{"compound": "Ga-doped monoclinic Hf₀.₂₅Zr₀.₇₅O₂ (P21/c) with Ga on 12.5% of cation sites and charge-compensating vacancies on 3.12% of O sites", "system": "stress-free, one quasi-random Zr21Hf7Ga4O62 cell", "method": "HSE06", "mean static dielectric constant at fixed strain": 18.2, "smallest principal static relative permittivity, strain-clamped": 16.2, "intermediate principal static κ at fixed strain": 18.3, "ε_max^S (static, largest principal value)": 20.2}